First-principles data

Pd8Ge2Bi in C2/m, no. 12
functional: r²SCAN
volume per atom: 16.1 Å3/atom

Hf6ZnIn in P4/mmm, no. 123
functional: r²SCAN
volume per atom: 20.6 Å3/atom